crystal  symmetry  system  method  remark  orbital MR (B ⊥ I, Bλ = 100 T nm, three-axis average) [%]  orbital MR (B ⊥ I, Bλ = 1000 T nm, three-axis average) [%]  three-axis-averaged longitudinal orbital magnetoresistance at Bλ = 100 T·nm [%]  three-axis-averaged longitudinal orbital magnetoresistance at Bλ = 1000 T·nm [%]
intermetallic La3Sn4  Cmcm  r2SCAN-relaxed structure, a < b < c  r2SCAN + Boltzmann transport with a constant mean free path  not checked against measurements  2.1  48  0.79  9.4